Simulation summary

Calculations on a single Ir adatom on a pseudomorphic Ir monolayer on Ru(0001) with transition-state theory on PBEsol with r2SCAN+rVV10's prefactor (remark: not checked against measurements; the added element's arrangement is assumed) yield a surface-diffusion hop rate per path, lowest-barrier direction, 25 °C of 850000 s⁻¹, a surface-diffusion hop rate per path, lowest-barrier direction, 100 °C of 1.7e+07 s⁻¹, a surface-diffusion hop rate per path, lowest-barrier direction, 250 °C of 5e+08 s⁻¹ and a surface-diffusion hop rate per path, lowest-barrier direction, 400 °C of 3.3e+09 s⁻¹.
With transition-state theory on RPBE with r2SCAN+rVV10's prefactor, we obtain for a single germanium atom on the (110) face of molybdenum (remark: the same calculation in r2SCAN+rVV10 missed its lab check on barriers) a surface-diffusion hop rate per path, lowest-barrier direction, 25 °C of 910 s⁻¹, a surface-diffusion hop rate per path, lowest-barrier direction, 100 °C of 74000 s⁻¹, a surface-diffusion hop rate per path, lowest-barrier direction, 250 °C of 1.1e+07 s⁻¹ and a surface-diffusion hop rate per path, lowest-barrier direction, 400 °C of 1.8e+08 s⁻¹.
Calculations on an individual Ir adatom on Cu(111) at +3% (tensile) in-plane biaxial strain with transition-state theory on PBEsol with r2SCAN+rVV10's prefactor (remark: not checked against measurements; functionals disagree on its spin) yield a surface-diffusion hop rate per path, lowest-barrier direction, 25 °C of 5.3e+10 s⁻¹.
Calculations on an isolated Ru adatom on Ta(110) whose top layer contains Zn at a fraction of 1/4 with transition-state theory on RPBE with r2SCAN+rVV10's prefactor (remark: not checked against measurements; the added element's arrangement is assumed) yield a surface-diffusion hop rate per path, lowest-barrier direction, 25 °C of 7.4e-07 s⁻¹, a surface-diffusion hop rate per path, lowest-barrier direction, 100 °C of 0.0042 s⁻¹, a surface-diffusion hop rate per path, lowest-barrier direction, 250 °C of 78 s⁻¹ and a surface-diffusion hop rate per path, lowest-barrier direction, 400 °C of 18000 s⁻¹.